First-principles data

| formula | space group | case | method | remark | result |
|---|---|---|---|---|---|
| Ba2IrNi | R3m | - | r²SCAN+rVV10 | - | density of states within about 0.2 eV of the Fermi level 0.530 states/eV per atom; mean Fermi velocity 2.826 10⁵ m/s; spin polarisation near the Fermi level 5.41 %; largest spin moment on one atom 0.080 μB |
| InBPSb | #160 | ε_[0001] = -1.5%, uniaxial | B1WC | - | calculated band gap 1.3 eV |
| Cs2Na2ZrS3Se | #1 | - | r2SCAN meta-GGA | - | lowest optical phonon at the zone centre (negative if imaginary) 29.58 cm⁻¹; mean electronic relative permittivity 3.030; long-wavelength refractive index (mean over directions) 1.741 |
| HfRuTiSi2 | #119 | - | DFT (PBEsol) | without LO-TO splitting | highest zone-center phonon frequency 538 cm-1 |